DFT results

formula; space group; functional; result
C₂₄H₂₂O₄; #2; r²SCAN+rVV10; "mean net atomic charge of C from Bader analysis 0.14 e; mean net atomic charge of H from Bader analysis 0.06 e; mean net atomic charge of O from Bader analysis -1.18 e"
Ag₄Al₇Ba₃; #12; DFT-r2SCAN; "mean net atomic charge of Ba from Bader analysis 1.21 e; mean net atomic charge of Ag from Bader analysis -1.46 e; mean net atomic charge of Al from Bader analysis 0.32 e"
BaGeSe3; C2/m; r²SCAN+rVV10; "mean net atomic charge of Ba from Bader analysis 1.51 e; mean net atomic charge of Ge from Bader analysis 1.04 e; mean net atomic charge of Se from Bader analysis -0.85 e"
ScYZn₂; #225; DFT-r2SCAN; "mean net atomic charge of Y from Bader analysis 1.49 e; mean net atomic charge of Sc from Bader analysis 1.43 e; mean net atomic charge of Zn from Bader analysis -1.46 e"
Na2BaS2; P-3m1; r²SCAN+rVV10; "mean net atomic charge of Na from Bader analysis 0.83 e; mean net atomic charge of Ba from Bader analysis 1.45 e; mean net atomic charge of S from Bader analysis -1.55 e"
LaAgIn2; I4/mmm; DFT-r2SCAN; "mean net atomic charge of La from Bader analysis 1.33 e; mean net atomic charge of Ag from Bader analysis -0.65 e; mean net atomic charge of In from Bader analysis -0.34 e"
Cl₆CuI₂Rb; #2; r²SCAN+rVV10; "mean net atomic charge of Rb from Bader analysis 0.88 e; mean net atomic charge of Cu from Bader analysis 1.01 e; mean net atomic charge of I from Bader analysis 0.45 e; mean net atomic charge of Cl from Bader analysis -0.46 e"
K2Ba2NpO6; C2/m; r²SCAN+U; "mean net atomic charge of K from Bader analysis 0.84 e; mean net atomic charge of Ba from Bader analysis 1.55 e; mean net atomic charge of Np from Bader analysis 2.74 e; mean net atomic charge of O from Bader analysis -1.25 e"
Cl₆CsW; #15; r²SCAN+U+rVV10; "mean net atomic charge of Cs from Bader analysis 0.89 e; mean net atomic charge of W from Bader analysis 2.39 e; mean net atomic charge of Cl from Bader analysis -0.55 e"
Ca₈IrSn₂; #12; DFT-r2SCAN; "mean net atomic charge of Ca from Bader analysis 1.21 e; mean net atomic charge of Ir from Bader analysis -4.18 e; mean net atomic charge of Sn from Bader analysis -2.73 e"
As₂SbSn₃; #42; r²SCAN+rVV10; "mean net atomic charge of Sn from Bader analysis 0.59 e; mean net atomic charge of Sb from Bader analysis -0.33 e; mean net atomic charge of As from Bader analysis -0.72 e"
Pd₆SbTe₂; #107; DFT-r2SCAN; "mean net atomic charge of Pd from Bader analysis -0.16 e; mean net atomic charge of Sb from Bader analysis 0.61 e; mean net atomic charge of Te from Bader analysis 0.18 e"
GeNi₂Y; #194; DFT-r2SCAN; "mean net atomic charge of Y from Bader analysis 1.72 e; mean net atomic charge of Ni from Bader analysis -0.65 e; mean net atomic charge of Ge from Bader analysis -0.43 e"
Co₃Li₄Ni₃O₁₆Sn₂; #8; r²SCAN+U; "mean net atomic charge of Li from Bader analysis 0.89 e; mean net atomic charge of Ni from Bader analysis 1.49 e; mean net atomic charge of Co from Bader analysis 1.58 e; mean net atomic charge of Sn from Bader analysis 2.56 e; mean net atomic charge of O from Bader analysis -1.12 e"
Al₂Ca₂Zn; #12; DFT-r2SCAN; "mean net atomic charge of Ca from Bader analysis 1.33 e; mean net atomic charge of Zn from Bader analysis -1.28 e; mean net atomic charge of Al from Bader analysis -0.69 e"
BaNiS₃Zr; #63; DFT-r2SCAN; "mean net atomic charge of Ba from Bader analysis 1.44 e; mean net atomic charge of Ni from Bader analysis 0.26 e; mean net atomic charge of Zr from Bader analysis 2.05 e; mean net atomic charge of S from Bader analysis -1.25 e"
GaMn₂Ni₉; #123; DFT-r2SCAN; "mean net atomic charge of Mn from Bader analysis 0.69 e; mean net atomic charge of Ni from Bader analysis -0.20 e; mean net atomic charge of Ga from Bader analysis 0.43 e"
CsHg2Br5; P21/m; r²SCAN+rVV10; "mean net atomic charge of Cs from Bader analysis 0.87 e; mean net atomic charge of Hg from Bader analysis 0.70 e; mean net atomic charge of Br from Bader analysis -0.45 e"
Al₉Sc₂Zn; #123; DFT-r2SCAN; "mean net atomic charge of Sc from Bader analysis 1.27 e; mean net atomic charge of Zn from Bader analysis -0.49 e; mean net atomic charge of Al from Bader analysis -0.23 e"
Hf₃InTc₂; #123; DFT-r2SCAN; "mean net atomic charge of Hf from Bader analysis 1.32 e; mean net atomic charge of Tc from Bader analysis -1.53 e; mean net atomic charge of In from Bader analysis -0.89 e"
Yb2SI2; R-3m; r²SCAN+rVV10; "mean net atomic charge of Yb from Bader analysis 1.49 e; mean net atomic charge of S from Bader analysis -1.56 e; mean net atomic charge of I from Bader analysis -0.71 e"
C7H16F3NO3S; P-1; r²SCAN+rVV10; "mean net atomic charge of C from Bader analysis 0.33 e; mean net atomic charge of H from Bader analysis 0.09 e; mean net atomic charge of O from Bader analysis -1.40 e; mean net atomic charge of N from Bader analysis -1.11 e; mean net atomic charge of S from Bader analysis 3.51 e; mean net atomic charge of F from Bader analysis -0.68 e"
H₁₀Mg₃Sr₂; #12; DFT-r2SCAN; "mean net atomic charge of Sr from Bader analysis 1.53 e; mean net atomic charge of Mg from Bader analysis 1.66 e; mean net atomic charge of H from Bader analysis -0.81 e"
AgHgPuO5; C2/c; DFT-r2SCAN; "mean net atomic charge of Ag from Bader analysis 0.79 e; mean net atomic charge of Hg from Bader analysis 1.06 e; mean net atomic charge of Pu from Bader analysis 2.76 e; mean net atomic charge of O from Bader analysis -0.92 e"